{"formula": "VPt7", "sg": "I4/mmm", "case": "(100) surface, 3.9 Å film", "xc": "r²SCAN", "E_surf [J m-2]": 2.20}